1. tungstia (P2₁/c, monoclinic), H on the O site (H_O), 2-fold W-coordinated 4e site, d_avg = 1.91 Å, each μ fixed at its elemental-phase value: r2SCAN with HSE06 band edges (remark: a lower state may be missing; not checked against measurements) midgap formation energy 2.32 eV, thermodynamically stable charge state at EF = E_VBM + Eg/2 1 e
2. ScAl7N8 (Cm), interstitial H, an ordered alloy, with the pure elements as reservoirs: HSE06 (remark: a lower state may be missing; not checked against measurements) midgap formation energy 0.83 eV, thermodynamically stable charge state at EF = E_VBM + Eg/2 1 e, charge-state +1 formation energy (EF at the VB maximum) -1.86 eV, charge-state -1 formation energy (EF at the VB maximum) 4.79 eV
3. Ta3N5 (Cmcm), Si on Ta's site, on the 8f site with 6 N neighbours at a mean 2.09 Å, with the pure elements as reservoirs: HSE06 (remark: a hybrid suits this metal reservoir poorly; not checked against measurements) midgap formation energy 3.07 eV, thermodynamically stable charge state at EF = E_VBM + Eg/2 -1 e, charge-state +3 formation energy (EF at the VB maximum) -0.32 eV, charge-state -1 formation energy (EF at the VB maximum) 4.20 eV
4. 2H-tungsten(IV) selenide, K on the W site (K_W), Δμi = 0 for all elements, relative to the elemental phases: r2SCAN+rVV10 with HSE06 band edges (remark: not checked against measurements) midgap formation energy 5.19 eV, thermodynamically stable charge state at EF = E_VBM + Eg/2 -1 e
5. 1T-hafnium(IV) sulfide (P-3m1, trigonal), Sn on the Hf site (Sn_Hf), Δμi = 0 for all elements, relative to the elemental phases: HSE06 (remark: a hybrid suits this metal reservoir poorly; not checked against measurements) midgap formation energy 4.49 eV, thermodynamically stable charge state at EF = E_VBM + Eg/2 0.00 e, charge-state 0 formation energy (EF at the VB maximum) 4.49 eV, charge-state -1 formation energy (EF at the VB maximum) 6.06 eV
6. gallium monoarsenide, Sc on the Ga site (Sc_Ga), Δμi = 0 for all elements, relative to the elemental phases: r2SCAN with HSE06 band edges (remark: not checked against measurements) midgap formation energy -0.63 eV, thermodynamically stable charge state at EF = E_VBM + Eg/2 0.00 e
7. β-Si3N4 (P63/m), interstitial Ar, with the pure elements as reservoirs: rev-vdW-DF2 with HSE06 band edges (remark: a lower state may be missing; not checked against measurements) midgap formation energy 3.04 eV, thermodynamically stable charge state at EF = E_VBM + Eg/2 0.00 e
8. FeSi-type ruthenium monosilicide, Cl on the Si site (Cl_Si), Δμi = 0 for all elements, relative to the elemental phases: r2SCAN with HSE06 band edges (remark: an unsure finite-size correction; not checked against measurements) midgap formation energy 4.17 eV, thermodynamically stable charge state at EF = E_VBM + Eg/2 1 e
9. magnesium aluminium oxide spinel, Mo on the Mg site (Mo_Mg), Δμi = 0 for all elements, relative to the elemental phases: rev-vdW-DF2 with HSE06 band edges (remark: not checked against measurements) midgap formation energy 5.75 eV, thermodynamically stable charge state at EF = E_VBM + Eg/2 2 e
10. anatase titanium(IV) oxide, N on the O site (N_O), Δμi = 0 for all elements, relative to the elemental phases: r2SCAN with HSE06 band edges (remark: not checked against measurements) midgap formation energy 4.49 eV, thermodynamically stable charge state at EF = E_VBM + Eg/2 4 e
11. alpha-germanium(II) selenide (Pnma, orthorhombic), Al interstitial defect (Alᵢ), Δμi = 0 for all elements, relative to the elemental phases: rev-vdW-DF2 with HSE06 band edges (remark: a lower state may be missing; not checked against measurements) midgap formation energy 0.79 eV, thermodynamically stable charge state at EF = E_VBM + Eg/2 1 e
12. wurtzite cadmium monosulfide, Ni on the Cd site (Ni_Cd), Δμi = 0 for all elements, relative to the elemental phases: r2SCAN+rVV10 with HSE06 band edges (remark: not checked against measurements) midgap formation energy 1.25 eV, thermodynamically stable charge state at EF = E_VBM + Eg/2 0.00 e
13. 4H-carborundum, As on the Si site (As_Si), 2a site, 4-fold coordinated by C, average neighbour distance 1.88 Å, with elemental reservoirs: rev-vdW-DF2 with HSE06 band edges (remark: not checked against measurements) midgap formation energy 2.38 eV, thermodynamically stable charge state at EF = E_VBM + Eg/2 1 e
14. tetragonal zirconium(IV) oxide, Si on the Zr site (Si_Zr), Δμi = 0 for all elements, relative to the elemental phases: rev-vdW-DF2 with HSE06 band edges (remark: not checked against measurements) midgap formation energy 3.01 eV, thermodynamically stable charge state at EF = E_VBM + Eg/2 0.00 e
15. hafnium zirconate (P2₁, monoclinic), In on the Hf site (In_Hf), ordered compound, μi set to the pure elements: rev-vdW-DF2 with HSE06 band edges (remark: not checked against measurements) midgap formation energy 6.07 eV, thermodynamically stable charge state at EF = E_VBM + Eg/2 -1 e
16. gallium mononitride, Br on the N site (Br_N), Δμi = 0 for all elements, relative to the elemental phases: r2SCAN with HSE06 band edges (remark: not converged with the cell's size; not checked against measurements) midgap formation energy 2.78 eV, thermodynamically stable charge state at EF = E_VBM + Eg/2 2 e
17. 2H-moly disulfide (P6₃/mmc, hexagonal), Si on the Mo site (Si_Mo), Δμi = 0 for all elements, relative to the elemental phases: rev-vdW-DF2 with HSE06 band edges (remark: not checked against measurements) midgap formation energy 3.71 eV, thermodynamically stable charge state at EF = E_VBM + Eg/2 -2 e
18. GeSi₃ (P-4m2, tetragonal), H interstitial defect (Hᵢ), ordered compound, μi set to the pure elements: r2SCAN with HSE06 band edges (remark: a lower state may be missing; not checked against measurements) midgap formation energy 1.36 eV, thermodynamically stable charge state at EF = E_VBM + Eg/2 1 e
19. magnesium monoxide, C on the Mg site (C_Mg), Δμi = 0 for all elements, relative to the elemental phases: HSE06 (remark: not checked against measurements) midgap formation energy 8.84 eV, thermodynamically stable charge state at EF = E_VBM + Eg/2 1 e, charge-state +2 formation energy (EF at the VB maximum) 2.42 eV, charge-state +1 formation energy (EF at the VB maximum) 5.57 eV, charge-state 0 formation energy (EF at the VB maximum) 9.69 eV, charge-state -2 formation energy (EF at the VB maximum) 19.23 eV
20. diamond (carbon), Ar interstitial defect (Arᵢ), Δμi = 0 for all elements, relative to the elemental phases: r2SCAN with HSE06 band edges (remark: a lower state may be missing; not checked against measurements) midgap formation energy 27.71 eV, thermodynamically stable charge state at EF = E_VBM + Eg/2 0.00 e
21. monoclinic As2Se3 (P21/c), Sn on As's site, on the 4e site with 3 Se neighbours at a mean 2.42 Å, with the pure elements as reservoirs: r2SCAN+rVV10 with HSE06 band edges (remark: not checked against measurements) midgap formation energy -0.10 eV, thermodynamically stable charge state at EF = E_VBM + Eg/2 -1 e
22. yttrium aluminum garnet (Y₃Al₅O₁₂), As on the O site (As_O), Δμi = 0 for all elements, relative to the elemental phases: rev-vdW-DF2 with HSE06 band edges (remark: not checked against measurements) midgap formation energy 9.40 eV, thermodynamically stable charge state at EF = E_VBM + Eg/2 1 e
23. zinc-blende AlP (F-43m), Si on Al's site, with the pure elements as reservoirs: r2SCAN with HSE06 band edges (remark: not checked against measurements) midgap formation energy 1.02 eV, thermodynamically stable charge state at EF = E_VBM + Eg/2 1 e
24. rhombohedral germanium(II) telluride, N interstitial defect (Nᵢ), Δμi = 0 for all elements, relative to the elemental phases: r2SCAN+rVV10 with HSE06 band edges (remark: a lower state may be missing; not checked against measurements) midgap formation energy 1.61 eV, thermodynamically stable charge state at EF = E_VBM + Eg/2 -1 e